Task: estimate the LAK with a full core hole on r2SCAN geometries result for an O atom (of a hydroxyl; neighbours In at 2.17 Å (which has 5 O), In at 2.19 Å (6 O); H at 0.991 Å; 0.99 Å from the defect) at interstitial H (charge +1; as a hydroxyl; nearest metals In at 2.4 Å, In at 2.7 Å, In at 2.8 Å, In at 2.9 Å and In at 3.3 Å) in indium zinc oxide (amorphous, 2 In per 1 Zn) (remark: such values missed their lab check; a learned potential made the glass).
Answer: shift in the O K-edge absorption threshold with respect to the same atom without the defect 1.75 eV and change in oxygen K-edge X-ray absorption centroid energy from that of the same atom without the defect 0.98 eV

Task: estimate the LAK with a full core hole on r2SCAN geometries result for an O atom (neighbours Ga at 1.82 Å (which has 4 O), Ga at 1.88 Å (4 O), Ga at 2.04 Å (4 O); 2.3 Å from the defect) at an O vacancy (charge 0; the missing O was bonded to 3 Ga; nearest metals Ga at 1.5 Å, Ga at 1.6 Å, Ga at 2.2 Å, Ga at 3.5 Å and Ga at 3.9 Å) in indium gallium oxide (amorphous, 1 In per 5 Ga) (remark: such values missed their lab check; a learned potential made the glass).
Answer: shift in the O K-edge absorption threshold with respect to the same atom without the defect -0.31 eV and change in oxygen K-edge X-ray absorption centroid energy from that of the same atom without the defect -0.35 eV

Task: estimate the LAK with a full core hole on r2SCAN geometries result for an O atom (neighbours Ga at 1.79 Å (which has 4 O), Ga at 1.88 Å (5 O), Ga at 1.99 Å (5 O); 1.44 Å from the defect) at an O vacancy (charge +2; the missing O was bonded to 3 Ga; nearest metals Ga at 1.6 Å, Ga at 2.1 Å, Ga at 2.2 Å, Ga at 3.1 Å and Ga at 3.3 Å) in amorphous Ga2O3 (a-Ga2O3) (remark: such values missed their lab check; a learned potential made the glass; includes a lasting rearrangement of the glass).
Answer: shift in the O K-edge absorption threshold with respect to the same atom without the defect 0.75 eV and change in oxygen K-edge X-ray absorption centroid energy from that of the same atom without the defect -0.31 eV

Task: estimate the LAK with a full core hole on r2SCAN geometries result for a hydroxyl's O at interstitial H (charge +1) in amorphous oxide with a metal composition of In:Ga:Zn = 1:3:2 (remark: such values missed their lab check; a learned potential made the glass; some sites include a lasting rearrangement of the glass).
Answer: shift of the O K-edge absorption onset relative to the same atom without the defect, mean over the 4 sites bonded to 1 In, 1 Ga and 1 Zn 1.71 eV, O K-edge XAS onset shift vs. the same atom without the defect (mean of the 3 sites with 1 In and 1 Zn nearest neighbors) 1.98 eV, O K-edge XAS onset shift vs. the same atom without the defect (mean of the 5 sites with 1 In and 2 Zn nearest neighbors) 2.02 eV, first-moment (centroid) shift ΔE of the O K-edge absorption versus the same atom in the defect-free host, mean for 35 sites 0.89 eV, shift of the intensity-weighted mean energy of the oxygen K-edge absorption from the same atom's defect-free value, minimum over 35 sites 0.37 eV and O K-edge absorption centroid shift relative to the same atom without the defect, maximum over 35 sites 1.45 eV

Q: What does LAK with a full core hole on r2SCAN geometries give for an O atom (of a hydroxyl; neighbours Ga at 1.92 Å (which has 4 O), Zn at 2.08 Å (4 O), Zn at 2.22 Å (5 O); H at 0.970 Å; 0.97 Å from the defect) at interstitial H (charge +1; as a hydroxyl; nearest metals Ga at 2.4 Å, Zn at 2.5 Å, Zn at 2.6 Å, Ga at 2.8 Å and Zn at 3.1 Å) in gallium zinc oxide (amorphous, 1 Ga per 2 Zn) (remark: such values missed their lab check; a learned potential made the glass)?
A: The shift in the O K-edge absorption threshold with respect to the same atom without the defect is 1.66 eV and the change in oxygen K-edge X-ray absorption centroid energy from that of the same atom without the defect is 0.52 eV.

Task: estimate the r2SCAN with a full core hole result for an O atom (neighbours Ga at 1.88 Å (which has 4 O), Zn at 2.14 Å (4 O), In at 2.14 Å (5 O), In at 2.18 Å (6 O); 2.6 Å from the defect) at an O vacancy (charge 0; the missing O was bonded to 2 In and 2 Zn; nearest metals Zn at 1.4 Å, Zn at 1.5 Å, In at 2.4 Å, In at 2.6 Å and Zn at 3.6 Å) in amorphous oxide with a metal composition of In:Ga:Zn = 3:1:1 (remark: such values missed their lab check; a learned potential made the glass).
Answer: shift in the O K-edge absorption threshold with respect to the same atom without the defect -0.34 eV and change in oxygen K-edge X-ray absorption centroid energy from that of the same atom without the defect -0.06 eV

Task: estimate the r2SCAN with half a core hole result for an O atom (of a hydroxyl; neighbours In at 2.17 Å (which has 5 O), In at 2.26 Å (6 O), Zn at 2.26 Å (5 O); H at 0.971 Å; 0.97 Å from the defect) at interstitial H (charge +1; as a hydroxyl; nearest metals In at 2.6 Å, Zn at 2.7 Å, In at 2.8 Å, Zn at 2.9 Å and In at 3.0 Å) in amorphous oxide with a metal composition of In:Ga:Zn = 1:2:1 (remark: such values missed their lab check; a learned potential made the glass).
Answer: shift in the O K-edge absorption threshold with respect to the same atom without the defect 2.48 eV and change in oxygen K-edge X-ray absorption centroid energy from that of the same atom without the defect 1.28 eV

Task: estimate the r2SCAN with half a core hole result for an O atom (neighbours Ga at 1.85 Å (which has 5 O), In at 2.05 Å (5 O), In at 2.12 Å (5 O); 2.39 Å from the defect) at an O vacancy (charge +2; the missing O was bonded to 3 In and 1 Ga; nearest metals In at 2.2 Å, Ga at 2.2 Å, In at 2.3 Å, In at 2.5 Å and In at 3.3 Å) in amorphous In-Ga oxide (In:Ga = 3:1) (remark: such values missed their lab check; a learned potential made the glass; the structure isn't a minimum in HSE06).
Answer: shift in the O K-edge absorption threshold with respect to the same atom without the defect -0.22 eV and change in oxygen K-edge X-ray absorption centroid energy from that of the same atom without the defect -0.06 eV

Task: estimate the r2SCAN with a full core hole result for an O atom (neighbours Zn at 1.92 Å (which has 4 O), Zn at 2.02 Å (4 O), In at 2.16 Å (5 O), Zn at 2.16 Å (4 O); 2.25 Å from the defect) at an O vacancy (charge 0; the missing O was bonded to 3 In and 1 Zn; nearest metals In at 1.9 Å, Zn at 2.3 Å, In at 2.4 Å, In at 2.5 Å and Zn at 2.8 Å) in amorphous oxide with a metal composition of In:Ga:Zn = 2:1:3 (remark: such values missed their lab check; a learned potential made the glass; it may ionize in a larger cell).
Answer: shift in the O K-edge absorption threshold with respect to the same atom without the defect -0.16 eV and change in oxygen K-edge X-ray absorption centroid energy from that of the same atom without the defect -0.46 eV

Task: estimate the r2SCAN with half a core hole result for an O atom (neighbours Ga at 1.96 Å (which has 4 O), In at 2.09 Å (5 O), In at 2.17 Å (5 O), Zn at 2.25 Å (5 O); 1.8 Å from the defect) at an O vacancy (charge +2; the missing O was bonded to 2 In and 1 Ga; nearest metals In at 2.0 Å, Ga at 2.1 Å, Ga at 2.5 Å, In at 2.7 Å and Ga at 3.3 Å) in a-InGaZnO4 obtained at a quenching rate of 3 K ps⁻¹ (remark: such values missed their lab check; a learned potential made the glass).
Answer: shift in the O K-edge absorption threshold with respect to the same atom without the defect 0.45 eV and change in oxygen K-edge X-ray absorption centroid energy from that of the same atom without the defect -0.49 eV

Task: estimate the LAK with a full core hole on r2SCAN geometries result for an O atom (neighbours Ga at 1.89 Å (which has 4 O), Ga at 1.92 Å (4 O), Ga at 1.94 Å (4 O); 2.19 Å from the defect) at an O vacancy (charge +2; the missing O was bonded to 3 Ga; nearest metals Ga at 1.7 Å, Ga at 1.9 Å, Ga at 2.5 Å, Ga at 3.3 Å and Zn at 3.3 Å) in gallium zinc oxide (amorphous, 2 Ga per 1 Zn) (remark: such values missed their lab check; a learned potential made the glass; includes a lasting rearrangement of the glass).
Answer: shift in the O K-edge absorption threshold with respect to the same atom without the defect 0.44 eV and change in oxygen K-edge X-ray absorption centroid energy from that of the same atom without the defect -0.31 eV

Task: estimate the LAK with a full core hole on r2SCAN geometries result for an O atom (of a hydroxyl; neighbours Zn at 1.97 Å (which has 4 O), Zn at 2.08 Å (5 O), Zn at 2.21 Å (5 O); H at 0.976 Å; 0.98 Å from the defect) at interstitial H (charge +1; as a hydroxyl; nearest metals Zn at 2.4 Å, Zn at 2.5 Å, Zn at 2.5 Å, Zn at 2.7 Å and In at 3.2 Å) in amorphous In-Ga-Zn oxide (In:Ga:Zn = 1:1:4) (remark: such values missed their lab check; a learned potential made the glass).
Answer: shift in the O K-edge absorption threshold with respect to the same atom without the defect 1.66 eV and change in oxygen K-edge X-ray absorption centroid energy from that of the same atom without the defect 0.75 eV

Q: What does r2SCAN with a full core hole give for an O atom (neighbours In at 2.14 Å (which has 6 O), In at 2.16 Å (6 O), In at 2.17 Å (5 O), In at 2.21 Å (5 O); 3.04 Å from the defect) at an O vacancy (charge 0; the missing O was bonded to 3 In; nearest metals In at 2.3 Å, In at 2.3 Å, In at 2.4 Å, In at 2.8 Å and In at 3.2 Å) in amorphous In-Zn oxide (In:Zn = 5:1) (remark: such values missed their lab check; a learned potential made the glass)?
A: The shift in the O K-edge absorption threshold with respect to the same atom without the defect is -0.34 eV and the change in oxygen K-edge X-ray absorption centroid energy from that of the same atom without the defect is -0.10 eV.

Q: What does r2SCAN with a full core hole give for an O atom (neighbours Ga at 1.79 Å (which has 4 O), Zn at 1.99 Å (5 O), In at 2.17 Å (6 O); 3.92 Å from the defect) at an O vacancy (charge 0; the missing O was bonded to 2 In, 1 Ga and 1 Zn; nearest metals In at 1.7 Å, Ga at 1.8 Å, Zn at 2.2 Å, In at 2.4 Å and In at 3.4 Å) in amorphous In-Ga-Zn oxide (In:Ga:Zn = 3:2:1) (remark: such values missed their lab check; a learned potential made the glass)?
A: The shift in the O K-edge absorption threshold with respect to the same atom without the defect is -0.42 eV and the change in oxygen K-edge X-ray absorption centroid energy from that of the same atom without the defect is 0.12 eV.

Q: What does r2SCAN with a full core hole give for an O atom (neighbours Ga at 1.92 Å (which has 4 O), Ga at 1.93 Å (6 O), In at 2.23 Å (4 O), In at 2.62 Å (7 O); 2.34 Å from the defect) at an O vacancy (charge 0; the missing O was bonded to 2 In and 1 Ga; nearest metals In at 1.5 Å, In at 1.8 Å, Ga at 1.9 Å, Ga at 3.5 Å and In at 3.6 Å) in indium gallium oxide (amorphous, 2 In per 1 Ga) (remark: such values missed their lab check; a learned potential made the glass)?
A: The shift in the O K-edge absorption threshold with respect to the same atom without the defect is -0.17 eV and the change in oxygen K-edge X-ray absorption centroid energy from that of the same atom without the defect is -0.30 eV.

Q: What does LAK with a full core hole on r2SCAN geometries give for an O atom (neighbours Ga at 1.79 Å (which has 4 O), Ga at 1.84 Å (4 O), Ga at 1.93 Å (5 O); 2.23 Å from the defect) at an O vacancy (charge +2; the missing O was bonded to 3 Ga; nearest metals Ga at 2.4 Å, Ga at 2.7 Å, Ga at 2.9 Å, Ga at 3.3 Å and Ga at 3.5 Å) in amorphous In-Ga-Zn oxide (In:Ga:Zn = 1:4:1) (remark: such values missed their lab check; a learned potential made the glass)?
A: The shift in the O K-edge absorption threshold with respect to the same atom without the defect is 0.33 eV and the change in oxygen K-edge X-ray absorption centroid energy from that of the same atom without the defect is 0.09 eV.